First-principles data

Task: estimate the MACE-MPA-0 (machine-learned potential) result for ZnNi2Co(100) surface [No. 139] (thickness t = 7.1 Å).
Answer: γ_surf 1.9 J m-2